Crystal & Symmetry & Functional & Result \\
\hline
AgNiInF$_{6}$ & P-31c & r2SCAN+U & ratio of bulk to shear moduli (K/G) 3.32; P-wave velocity V$_{P}$ 3.81 km/s; speed of sound (transverse waves) 1.77 km/s; average sound velocity 1.99 km/s; θ$_{Debye}$ 243 K; minimum lattice thermal conductivity 0.69 W m-1 K-1 \\
hexagonal MnFeGe & - & DFT-r2SCAN & Mn 3d projected DOS at the Fermi level (states/eV per Mn atom) 0.48; Fe 3d projected DOS at the Fermi level (states/eV per Fe atom) 0.63; Ge 4s projected DOS at the Fermi level (states/eV per Ge atom) 0.043; Ge 4p projected DOS at the Fermi level (states/eV per Ge atom) 0.19 \\
CsPb & I4$_{1}$/acd & DFT-r2SCAN & effective mass of electrons in the (001) plane 0.43 m_e; m$_{e}$*[001] 0.33 m_e \\
Ca2Ru2BP2 & C2/m & DFT-r2SCAN & stiffness coefficient c$_{11}$ 185 GPa; stiffness coefficient c$_{12}$ 65.6 GPa; stiffness coefficient c$_{13}$ 40.1 GPa; stiffness coefficient c$_{22}$ 198 GPa; stiffness coefficient c$_{23}$ 61.2 GPa; stiffness coefficient c$_{33}$ 136 GPa \\
Hf$_{2}$MnPt & P4/mmm & DFT-r2SCAN & unscreened Drude ħω_p 4.49 eV; minimum unscreened plasma energy over polarizations 3.60 eV; lowest plasmon frequency 13.75 eV; α$_{s}$ (opaque sample) 46 %; visible transmittance T$_{vis}$ at a film thickness of 10 nm 19 %; hyperbolic window width 0.00 eV \\
C$_{6}$H$_{12}$CuN$_{2}$O$_{4}$ & P2$_{1}$/c & r2SCAN+rVV10 shifted to the HSE06 gap & n (λ = 589 nm, E at 43° to c) 1.58; refractive index for 589 nm light polarised parallel to the b-axis 1.61; refractive index for 589 nm light polarised at an angle of 42° to the a-axis 1.74 \\
CaInAs & P4/nmm & DFT-HSE06 & calculated E$_{g}$ (with SOC) 0.00 eV \\
PtAg$_{3}$Zn$_{4}$ & P4/mmm & DFT-r2SCAN & minimum platinum–zinc bond distance d$_{min}$ 2.65 Å; minimum silver–zinc bond distance d$_{min}$ 2.75 Å \\
CaMn(SO$_{4}$)$_{2}$ & C2/m & r2SCAN+U & dE_g/dP -30.6 meV/GPa; calculated change in band gap per unit volumetric strain 1.66 eV; calculated V(∂E$_{g}$^dir/∂V) 1.70 eV; logarithmic volume derivative of the magnetic moment 0.02; bulk modulus (K) 54.2 GPa \\
K3CeU2S6 & C2/m & r2SCAN+rVV10 & ΔE$_{f}$ -1.90 eV/atom \\
Na$_{3}$Sc$_{2}$IrO$_{6}$ & C2/m & r2SCAN shifted to the HSE06 gap & refractive index n for 589 nm light polarised normal to (001) 1.91; refractive index n along [100] at λ = 589 nm 2.10; refractive index for 589 nm light polarised parallel to the b-axis 2.11 \\
Ag2TiV2S6 & C2/m & DFT-r2SCAN & ΔE$_{f}$ -0.98 eV/atom \\
Rb$_{2}$CaCl$_{3}$F & Immm & r2SCAN with spin–orbit coupling & valence-band spin splitting 0.00 meV; valence-band spin-splitting strength α$_{v}$ 0.00 eV Å; SOC-induced conduction-band spin splitting 0.00 meV; spin-splitting strength α in the conduction band 0.00 eV Å \\
AuMn₃N & Pm3̄m & DFT-r2SCAN & occupation n_3d per Mn atom 5.5; barycentre of the filled part of the Mn 3d band referenced to the Fermi energy -3.01 eV; occupation n_5d per Au atom 9.6; barycentre of the filled part of the Au 5d band referenced to the Fermi energy -5.10 eV; occupation n_2p per N atom 4.4; barycentre of the filled part of the N 2p band referenced to the Fermi energy -5.93 eV \\
YCr$_{4}$Al$_{8}$ & I4/mmm & DFT-r2SCAN & magnetic moment 0.00 μ_B/atom \\
ScZr$_{2}$Co & Pnma & DFT-r2SCAN & unscreened Drude ħω_p 1.72 eV; lowest plasmon frequency 15.44 eV; quasi-static Q$_{LSPR}$ (−ε$_{1}$/ε$_{2}$) at 633 nm 0.04; α$_{s}$ (opaque sample) 41 %; visible transmittance T$_{vis}$ at a film thickness of 10 nm 19 %; hyperbolic window width 0.00 eV \\